Compound; Symmetry; Case; Theory; Remark; Result; observed
Ta7Mo; Cmmm; -2.4% biaxial strain in the (010) plane; DFT (PBEsol); without LO-TO splitting; top zone-centre optical mode 213 cm⁻¹; -
delafossite AgAlO2; R-3m; -; HSE06 hybrid DFT; -; "lattice parameter along the a axis 2.889 Å; lattice constant c 18.33 Å; mass density 6.273 g cm⁻³; ⟨dNN⟩ 1.966 Å; mean separation ⟨d⟩ between silver and its 2 closest neighbors 2.102 Å"; a = 2.89, c = 18.27 Å